Computed values

| Crystal | System | Functional | Remark | Net s spin on the atom (in its PAW sphere) [electrons] | Net p spin on the atom (in its PAW sphere) [electrons] | Net d spin on the atom (in its PAW sphere) [electrons] |
|---|---|---|---|---|---|---|
| non-crystalline InGaZnO₄ | In atom (neighbours O at 2.16, 2.17, 2.18, 2.19, 2.21 and 2.21 Å; nearest metal Ga at 2.96 Å; 3.85 Å from the defect) at interstitial H (charge 0; as H on metal; nearest metals Zn at 1.8 Å, Zn at 2.3 Å, In at 3.2 Å, Ga at 3.2 Å and In at 3.3 Å) | DFT-r2SCAN | a learned potential made the glass; the structure isn't a minimum in HSE06; this form is never the stable one in HSE06 | -0.001 | -0.001 | 0.000 |